We ran HSE06 on O substituting for As at the Al₀.₅Ga₀.₅As/GaAs(001) heterointerface (1.56·10¹⁴ at./cm²) and found that its relative energy (As site in bulk-like GaAs vs. main interface site) is 1.07 eV, its E(As site, 2nd Al₀.₅Ga₀.₅As atomic layer) − E(main interface site) is 0.00 eV and its relative energy (As site in bulk-like Al₀.₅Ga₀.₅As vs. main interface site) is 0.01 eV.
When cobalt disilicide (111)/germanium monosulfide monolayer is calculated with r2SCAN+rVV10 (remark: the sheet didn't stay whole), the work of adhesion W_adh for rigid separation is 1.237 J/m^2, the out-of-plane spacing between the 2D layer and the electrode is 2.227 Å, the contact work function is 5.259 eV and the E_vac(with sheet) − E_vac(without sheet) is -0.860 eV.
When Ti₂AlC(0001) on a silver zinc tin sulfide (103) substrate is calculated with r2SCAN+rVV10 (remark: this method failed a lab check: work of separation), the work of separation W_sep is 3.72 J/m^2.
We ran r2SCAN with HSE06 band edges on the tantalum carbide/diamond(100) contact (remark: this method failed its lab check) and found that its φBn is 4.36 eV and its φBp is 0.94 eV.
We ran r2SCAN+rVV10 on P31c Si3N4(10-10) on P63mc AlN(11-20) and found that its work of separation W_sep is 2.46 J/m^2, its shortest nearest-neighbour distance across the interface is 1.55 Å and its interfacial dipole shift is 2.09 eV.
When Re₃Mn on amorphous zirconia is calculated with r²SCAN (remark: a learned potential made the glass), the Φm of the separated electrode is 4.417 eV and the work of adhesion Wad for rigid separation is 3.020 J/m^2.
When a vertical platinum disulfide/HfSSe heterostructure of monolayers is calculated with r2SCAN+rVV10 with HSE06 band edges (remark: this method failed a lab check: barrier for holes), the band offset VBM(HfSSe) − VBM(PtS₂) is 0.691 eV.
We ran r2SCAN+rVV10 on potassium lanthanum sulfide (101̄1) on a distrontium silicide (001) substrate and found that its work of separation W_sep is 0.66 J/m^2, its shortest nearest-neighbour distance across the interface is 2.86 Å and its interfacial dipole shift is -0.12 eV.